m-hafnia, defect pair of Nb on the Hf site and F on the O site, charge 0, spin 1, on the O site with 3 Hf at a mean 2.08 Å, about C1 symmetry, nucleus: F with 2 Hf at 2.12 to 2.23 Å and 1 Nb at 2.22 Å, part of the defect, 2.22 Å from the atom with the most spin
functional: DFT-HSE06
remark: in a test radical the isotropic part was over 25% off the all-electron value
principal fluorine-19 hyperfine coupling closest to zero: -5.99 MHz
middle-magnitude ¹⁹F HFC tensor principal component: -17.9 MHz
¹⁹F hyperfine A-tensor eigenvalue with the largest absolute value: 20.0 MHz
core contribution to the ¹⁹F Fermi-contact hyperfine coupling: -7.23 MHz